Simulation summary

According to GGA-PBEsol, layered perovskite Sr$_{5}$Ti$_{4}$O$_{13}$ (Ruddlesden-Popper type) with Pb occupying 1 of the Sr sites in every 2 formula units (stress-free, space group P1, the ideal Ruddlesden-Popper cell's axes a ≤ b) (remark: not checked against measurements; the cell is polar, so this may be a frozen ferroelectric's response; includes local shifts around the defects) has a formal-charge ionic polarization of 3.9 μC/cm2.
At the LDA level, a (101) superlattice of rutile TiO2 and SnO2 (3 and 1 cation planes in turn, stress-free, space group P21/c, the ideal rutile cell's axes) (remark: not checked against measurements; the rutile cell can't hold a distortion that may lower it; functionals disagree on whether it's polar; undoped rutile TiO2 comes out much too soft) shows a formal-charge ionic polarization of 0.0 μC/cm2.